OSG (SiCOH) with a Si-CH2-Si to Si-O-Si ratio of 1:3 (Si32C16O48H32 cell), reaction Si-O + HF → Si-F + H-O of one molecule with one Si-O bond, at one 1.63 Å bond picked for a low transition state, with the attacked Si bonded to 3 O and 1 C, and the leaving O to 2 Si at an angle of 138° to the bond by rev-vdW-DF2 on r2SCAN+rVV10 geometries (remark: the same calculation in r2SCAN+rVV10 missed its lab check on reaction energies; the glass is a bond-switching model) => energy change on reaction, starting from the free gas and the gas-free glass (negative when favoured) -0.34 eV